Q: What does r2SCAN meta-GGA give for Si_{Al} in aluminum niobate (No. 30) (substituted fraction x = 1/4)?
A: The M_tot per cell is 1 Bohr magnetons and the largest local magnetic moment (spin contribution) is 0.162 Bohr magnetons.

Task: estimate the DFT (PBE) result for the BiNbTe4(100) surface (No. 31) (3.8 Å slab).
Answer: conduction band minimum below the vacuum level 3.8 eV